Computed values

r2SCAN+rVV10 with PBEsol's Born charges and ε∞ run on rutile-type TiO₂ with 2 substitutional Al on the Ti sublattice and 1 vacancy on the O sublattice per 8-formula-unit cell, lowest-energy config. found, (110) film, +1% biaxial strain, SG Cm, ideal rutile axes a ≤ b, single-domain, 0 K, const. strain (remark: this method missed its lab check; undoped rutile TiO2 comes out much too soft) finished: permittivity between fields of ±1 MV/cm (normal to the film) = 35.9, polarization induced by 1 MV/cm (normal to the film, in the stiffer sense) = 2.79 μC/cm², energy density stored at 1 MV/cm (normal to the film, in the stiffer sense) = 1.36 J/cm³
DFT-LDA run on TiO₂ (rutile), (001) film clamped to the lattice of SnO2, space group I-4, the ideal rutile cell's axes a ≤ b, single domain at 0 K and fixed strain (remark: the same calculation in r2SCAN+rVV10 missed its lab check; undoped rutile TiO2 comes out much too soft) finished: permittivity between fields of ±1 MV/cm (normal to the film) = 197, polarization induced by 1 MV/cm (normal to the film) = 17.38 μC/cm², energy density stored at 1 MV/cm (normal to the film) = 8.95 J/cm³